Sc3PdGa2 [P4/mmm] by DFT-r2SCAN → energy of formation -0.76 eV per atom